Computed values

The initial uptake of HfCl4 with no inhibitor on bare Cu(111) versus α-cristobalite SiO2(101) with 4.9 Cl per nm² (partial pressure of the precursor: 10 Pa) was studied in transition-state theory on optB88-vdW//r2SCAN+rVV10 (no better than guessing on published processes) (remark: r2SCAN+rVV10 missed its lab check on sticking probabilities; first steps on ideal surfaces, not a film's selectivity; the limits are for a further step that takes 1 s or no time; this approach missed its lab check on selectivity), where its lower limit of log10 of the uptake rate on Cu(111) over that on chlorinated cristobalite (150 °C) equals 21.3, its lower limit of log10 of the uptake rate on Cu(111) over that on chlorinated cristobalite (250 °C) equals 15.1, its lower limit of log10 of the uptake rate on Cu(111) over that on chlorinated cristobalite (350 °C) equals 10.9, its upper limit of log10 of the uptake rate on Cu(111) over that on chlorinated cristobalite (150 °C) equals 35.3, its upper limit of log10 of the uptake rate on Cu(111) over that on chlorinated cristobalite (250 °C) equals 31.8 and its upper limit of log10 of the uptake rate on Cu(111) over that on chlorinated cristobalite (350 °C) equals 29.4.